HSE06 run on KLiTe (P4/nmm), neutral V_Te defect, biaxial ε∥ = +1.5% on (001), 24 atoms/cell finished: calculated widest gap near the Fermi level = 1.746 eV, calculated gap between filled and empty levels = 1.197 eV
Stillinger-Weber (force field) run on CdHg3Se4 (P-43m) finished: shear modulus (Hill average) = 21.59 GPa, Young's modulus (Hill average) = 56.91 GPa, energy of mixing from HgSe and CdSe in the F-43m structure = 0.059 meV/atom, Poisson's ratio (Hill average) = 0.318, longitudinal speed of sound in a polycrystal = 3.256 km/s, transverse speed of sound in a polycrystal = 1.683 km/s
PBE run on Mn3Cu2AuSn2 (Pm) finished: density of states within about 0.4 eV of the Fermi level = 0.727 states/eV per atom, spin polarisation near the Fermi level = -23.26 %, largest spin moment on one atom = 3.008 μB
PBEsol run on TiO2-II (Pbcn), (010) surface, 11.0 Å film finished: ionization energy = 7.15 eV; vs measured: TiO2 (anatase, I41/amd): ionisation energy = 7.3 eV (valence band maximum relative to vacuum)
PBE run on CaCu2O3 (Pmmn), neutral Cu vacancy, 24-atom cell finished: mean outward shift of the defect site's first shell of neighbours = 0.307 Å, largest shift of a host atom = 0.710 Å
SevenNet-0+D3(BJ) (machine-learned potential) run on PbCl2-type CaF2(010) surface, 5.5 Å slab finished: surface energy = 0.81 J/m²; vs measured: CaF2 (phase not stated): surface energy = 0.45 J/m² (78 K)
HSE06 run on In4Ga2P3As3 (P1), neutral As_P defect (site 3 of 3), 24-atom supercell finished: calculated widest gap near the Fermi level = 0.878 eV, calculated gap between filled and empty levels = 0.878 eV
PBEsol run on icosahedral boron arsenide (B6As), Se_As defect, 1 of 4 replaced finished: substitution energy = 1.39 eV
r2SCAN run on In3GaP4 (Amm2), Se substituting for P (next to 2 Ga and 2 In), 25% Se finished: lattice constant a = 4.223 Å, lattice constant b = 8.241 Å, lattice constant c = 11.96 Å, mean distance from the doped site to its 4 nearest neighbours = 2.665 Å, change in volume per atom = 6.906 %
PBEsol run on CrTi3ZrN5(110) surface (I4mm), 4.3 Å slab finished: density of states within about 0.2 eV of the Fermi level = 0.476 states/eV per atom, spin polarisation near the Fermi level = -7.96 %, largest spin moment on one atom = 1.377 μB
r2SCAN run on Zr2Ti2CrN5(010) surface (Immm), 8.7 Å slab finished: density of states within about 0.2 eV of the Fermi level = 0.309 states/eV per atom, spin polarisation near the Fermi level = -22.53 %, largest spin moment on one atom = 3.308 μB
r2SCAN+rVV10 run on NiAg3Cu4 (Cm) finished: magnetic moment = 0.05 μB per atom